Computed values

Compound & Space group & Case & Theory & Result & expt. \\
\hline
monoclinic lithium aluminium hydride & P2$_1$/c & - & r²SCAN+rVV10 & calculated density 1.25 g/cm3; signed distance to the hull of all other phases (positive above) -8 meV atom⁻¹; cohesive energy per atom 2.69 eV atom⁻¹ & LiAlH4 (monoclinic, P21/c): density = 0.917 g/cm³ \\
tetragonal YbZnGaH & P4/nmm & - & PBEsol & electron-phonon resistivity at 300 K 17 micro-ohm cm & - \\
tetragonal YIrP & I4$_1$md & - & PBEsol with the coupling to phonons & electronic specific heat coefficient γ 6.08 mJ/(mol K²) & - \\
tetragonal LaInMo$_2$O$_8$ & P4/nnc & - & r2SCAN & E$_f$ -2.4 eV atom⁻¹ & - \\
orthorhombic Mg$_2$Pd$_5$Zn$_3$ & Pmmm & - & r2SCAN & electron-phonon resistivity at 300 K 4 micro-ohm cm & - \\
half-Heusler NbIrGe & F-43m & element: Ge & PBEsol, harmonic & 1D u$_{rms}$ (Ge, 298 K, PBEsol) 0.065 angstrom & - \\
hexagonal boron nitride & P-6m2 & - & r2SCAN & net spin moment 0.0 Bohr magnetons per atom & - \\
cubic LiScPd$_2$ & Fm-3m & - & r2SCAN & calculated density 6.99 g/cm3; signed distance to the hull of all other phases (positive above) 26 meV atom⁻¹; cohesive energy per atom 4.17 eV atom⁻¹; DOS at the Fermi level 0.45 per eV per atom & - \\